Calculated properties

## W2MoGeSi5 in Cm, #8, +1% biaxial strain in the (100) plane
DFT (r2SCAN) results
distance from molybdenum to the furthest atom in its first coordination sphere: 2.658 Å
out-of-plane strain normal to (100): -0.324 %

## Mo3Ru5 in Pmm2, #25
DFT (r2SCAN) results
distance from molybdenum to the furthest atom in its first coordination sphere: 2.783 Å

## W3MoO12 in Pmm2, -3% biaxial strain in the (001) plane
DFT (PBEsol) results
distance from molybdenum to the furthest atom in its first coordination sphere: 1.855 Å
out-of-plane strain normal to (001): 3.703 %

## W3MoS8 in Imm2, #44, +2% biaxial strain in the (010) plane
PBE+D3(BJ) results
distance from molybdenum to the furthest atom in its first coordination sphere: 2.423 Å
out-of-plane strain normal to (010): -0.645 %